Simulation summary

| Crystal | Symmetry | Case | Theory | Remark | Result |
|---|---|---|---|---|---|
| α-OSn | - | potassium replacing tin, charge -1, atom: Sn with 4 O at 2.15 to 2.30 Å, 3.7 Å from the defect | PBEsol ΔSCF on r2SCAN geometries | such values missed their lab check, which had only other elements | core-level Sn 3d binding-energy shift (relative to the perfect crystal) -0.36 eV |
| baddeleyite-type HfO₂ | - | defect pair of tin replacing hafnium and magnesium replacing hafnium, charge -2, atom: Sn with 7 O at 2.05 to 2.47 Å, part of the defect | PBEsol ΔSCF on r2SCAN geometries | such values missed their lab check, which had only other elements | core-level Sn 3d binding-energy shift (relative to Sn on Hf's site at charge 0) -0.45 eV |
| zinc-blende GaAs | F-43m | N on As's site next to Sn on Ga's site, charge -1, atom: Sn with 3 As at 2.70 to 2.71 Å and 1 N at 2.80 Å, part of the defect | HSE06 ΔSCF on r2SCAN geometries | such values missed their lab check, which had only other elements; one k-point can split like atoms by about 0.3 eV | core-level Sn 3d binding-energy shift (relative to Sn on Ga's site at charge +1) -1.52 eV |